DFT results

Task: estimate the DFT (r2SCAN) result for vacancy-mediated K diffusion in cubic Al in Fm-3m (substituting for Al, as a complex with a vacant Al site).
Answer: transition-state potassium magnetic moment 0 Bohr magnetons, transition-state relaxation volume 22.1 Å^3 and shortest K-Al interatomic distance at the saddle point 2.91 angstrom